Simulation summary

* elemental silicon (Si), C-N pair (C_{i}–N_{Si}), total spin moment of 0 μB in the +1 charge state and 1 μB in the 0 charge state: HISS (remark: such values missed their lab check) Franck–Condon relaxation energy in charge state +1 after a vertical transition from charge state 0 0.29 eV, electron–phonon coupling strength (Huang–Rhys factor) in charge state +1, from the geometry of charge state 0 10, effective vibrational energy ħΩ of the charge +1 state along the +1/0 configuration coordinate 29 meV, Franck–Condon relaxation energy in charge state 0 after a vertical transition from charge state +1 0.19 eV, electron–phonon coupling strength (Huang–Rhys factor) in charge state 0, from the geometry of charge state +1 5.9, effective vibrational energy ħΩ of the charge 0 state along the +1/0 configuration coordinate 32 meV
* amorphous 1:3:6 indium-gallium-zinc oxide, O atom (of those within 4 Å) whose 1s level changes most at interstitial H (charge -1): LAK on r²SCAN geometries (remark: such values missed their lab check; a learned potential made the glass; some sites include a lasting rearrangement of the glass; most sites probably have a lower form) mean absolute ¹⁷O NQCC (C_Q) for the 7 sites with a first coordination shell of 1 Ga and 3 Zn 2.70 MHz, mean absolute value of C_Q(O-17) over the 3 sites bonded to 1 In, 1 Ga plus 1 Zn 4.24 MHz, ⟨abs(C_Q)⟩ of ¹⁷O over 3 sites bonded to 4 Zn 1.81 MHz
* a-InGaZnO4 at a low density of 5.24 g/cm³, H atom (of a hydroxyl; nearest O at 0.968 and 2.22 Å; its O has Ga at 1.94 Å (which has 5 O), In at 2.31 Å (6 O)) at interstitial H (charge +1; as a hydroxyl; nearest metals Ga at 2.4 Å, Ga at 2.6 Å, In at 2.8 Å, In at 3.1 Å and Zn at 3.3 Å): LAK on r²SCAN geometries (remark: such values missed their lab check, which had only other elements; a learned potential made the glass; includes a lasting rearrangement of the glass) C_Q (e²qQ/h) of ²H 0.295 MHz, quadrupolar asymmetry 0.06
* α-cristobalite SiO2(101) with 4.9 single silanols per nm², band of the antisymmetric C-H stretch of CH3 bonded to Si (6 modes per cell) at the reacting site before the step O-SiMe3* + MoO2Cl2 → O-MoO2Cl* + SiMe3Cl (earlier: SiMe3(NMe2) binds at O-H and loses NMe2 as HNMe2), 1.6 nm² cell: r²SCAN+rVV10 average bond length for the stretching mode 1.095 Å, bond-parallel Cartesian force constant k_∥ between the two bonded atoms 30.0 eV/Å²
* gaseous NS, name: nitrogen monosulfide: binary-encounter-Bethe (BEB) theory on G0W0 levels//ωB97X-D3(BJ) (remark: not checked against measurements) total electron-impact ionization cross section at 10 eV 0.0717 Å², total electron-impact ionization cross section at 12 eV 0.227 Å², total electron-impact ionization cross section at 15 eV 0.658 Å², total electron-impact ionization cross section at 20 eV 1.78 Å², total electron-impact ionization cross section at 30 eV 3.40 Å², total electron-impact ionization cross section at 50 eV 4.73 Å²
* gallium monoarsenide (GaAs), N-Ga pair (N_{As}–Ga_{As}), charge +1, spin 1/2, about C1 symmetry, nucleus: As with 4 Ga at 2.44 to 2.46 Å, 4.06 Å from the atom with the most spin: PBEsol on HSE06 geometries (remark: rough, as it's sensitive to the k-mesh) eQV_zz/h at the ⁷⁵As nucleus 8.35 MHz
* cobalt metal (Co) (space group #194), triangular Co islands of 15 atoms on the (0001) surface, unreconstructed, monolayer-high, unfaulted stacking, 6×6 supercell, one with A-type edges (square microfacets) and the other with B-type edges (triangular microfacets): r²SCAN+rVV10 on rescaled PBEsol geometries (remark: not checked against measurements; a single point with large forces left, so relaxing it would change the energy; includes the corners and the periodic images) energy of the A-step island relative to the B-step island 359 meV, island energy difference ΔE (A-type minus B-type steps) normalized by the perimeter in atomic spacings 21.8 meV
* I-covered Ru(0001) at a coverage of 11.9 I atoms/nm², starting from the clean surface, periodic surface cell, 0.76 nm² in area: r²SCAN+rVV10 (remark: a rebuilt layer, which a real surface needn't reach) broken back-bond count per simulation cell 9
* a shorted capacitor of wurtzite ZnO (0001) between Ta(110) electrodes, 8 cation planes thick, bcc Ta strained to fit the film, single domain: PBEsol with a finer k-mesh on r²SCAN+rVV10 geometries (remark: the same calculation in HSE06 missed its lab check; an electrode reconstructed; an interface reacted; a band edge is near the Fermi level in r2SCAN+rVV10, so carriers may spill into the film) conduction-band offset from the electrode Fermi level (P away from the interface) -1.14 eV, n-type SBH (polarization into the interface) -0.55 eV, Φ_p (P pointing away from the interface) 1.84 eV, p-type Schottky barrier with polarisation pointing towards the interface 1.25 eV
* interstitial C near the SiO2/4H-SiC interfaces on both polar faces (model 3), 0.6 Å into the amorphous SiO2 from interface 2, the C face, (000-1), of 4H-SiC against SiO2, bonded to 1 C + 1 O at charge +2, bonded to 1 C + 1 H + 2 Si at charge -2: HISS (remark: one site in one model; includes a wider rearrangement of the stack; the defect moves or rebonds away from this site; not converged with the cell's size; the same calculation in HSE06 missed its lab check) effective U for charge state +1 0.98 eV, effective U for charge state 0 1.99 eV
* a parallel bilayer of CdI2-type ZnBr2 on SnS2 in AbC BcA stacking, sites lettered from the bottom, anions in capitals, strained to a common lattice: rev-vdW-DF2 (remark: not checked against measurements; sensitive to the choice of valence shells) ΔE_stack vs. AbC AbC 6.51 meV per unit cell, vertical distance between the nearest atomic planes of adjacent layers 3.168 Å
* Ta2AlC (space group #194), F in an interstitial position, most favorable position, F surrounded by 3 Al and 2 Ta atoms, supplied by HF decomposition with H2 evolution: r²SCAN (remark: not checked against measurements) dissolution energy neglecting zero-point vibrations 0.45 eV, ZPE-corrected solution energy 0.37 eV
* a-InZnO (In:Zn = 2:1), In atom (bonded to 6 O; 2.68 Å from the defect) at interstitial H (charge +1; as a hydroxyl; nearest metals In at 2.6 Å, In at 2.7 Å, In at 3.0 Å, In at 3.1 Å and In at 3.1 Å): r²SCAN (remark: such values missed their lab check, which had only other elements; a learned potential made the glass; includes a lasting rearrangement of the glass; the sign means little, as η is near 1) indium-115 quadrupolar coupling C_Q 253 MHz, quadrupolar asymmetry 0.91
* short-circuited TaN(111)/Hf0.5Zr0.5O2(001)/TaN(111) capacitor with a polar Pca2_1 film and Ta-terminated electrodes, 8 cation planes thick, ordered alloy, rock-salt TaN strained to fit the film, abrupt single-domain model, polarization counted from cubic fluorite, with 1 O added for each outermost cation at its top interface, polarized toward the top interface: PBEsol on r²SCAN+rVV10 geometries (remark: not checked against measurements; an electrode reconstructed) electric field across the film thickness (negative when opposing the polarisation) -1.1 MV/cm
* cubic Sc2O3 (space group Ia-3), interstitial Pt: DD-RSH-CAM nearest-neighbour Pt–O distance, charge state +4 2.00 Å, nearest-neighbour Pt–O distance, charge state +2 2.00 Å, nearest-neighbour Pt–O distance, charge state 0 1.98 Å
* non-crystalline SiC hydrogenated to 42 at.% H (cell formula Si40C44H60), reaction Si-C + CH3OH → Si-OCH3 + H-C of one molecule with one Si-C bond, at one 1.89 Å bond picked for a low product, with the attacked Si bonded to 4 C, and the leaving C to 1 H and 3 Si at angles of 84°, 113° and 116° to the bond, with the molecule beside it, before it reacts: r²SCAN+rVV10 (remark: the glass is a bond-switching model) partial charge of the attacked silicon from Bader analysis 2.78 e, Bader charge on the leaving C atom -2.03 e, Bader charge of the molecule-derived O -1.18 e, transferred-H Bader charge 0.60 e